| Compound | Symmetry | System | Method | Remark | Result |
|---|---|---|---|---|---|
| diamond cubic Si | Fd-3m | interstitial Co, charge 0, spin 1/2, about D3d symmetry, nucleus: Si with 4 Si at 2.36 to 2.37 Å, 3.52 Å from the atom with the most spin, mean of 2 alike | DFT-HSE06 | not HSE06's ground state | Voronoi spin population of the atom 0.002 electrons; s-projected spin magnetization within the atom's PAW sphere 0.001 electrons |
| 4H-SiC | P63mc | interstitial Mo, 4H polytype, charge +2, spin 1, about Cs symmetry, nucleus: Si with 4 C at 1.86 to 1.88 Å, 3.97 Å from the atom with the most spin | DFT-HSE06 | the ground state is unsure | Voronoi spin population of the atom 0.009 electrons; s-projected spin magnetization within the atom's PAW sphere -0.001 electrons; atomic p spin population ρp (PAW sphere) -0.005 electrons; d-orbital spin population in the atom's PAW sphere 0.006 electrons |
| monoclinic HfO2 | P21/c | La on Hf's site next to interstitial Li, charge +1, spin 1/2, about C1 symmetry, nucleus: La with 7 O at 2.23 to 2.47 Å, part of the defect, 4.44 Å from the atom with the most spin | PBEsol on HSE06 geometries | - | Voronoi spin population of the atom 0.015 electrons |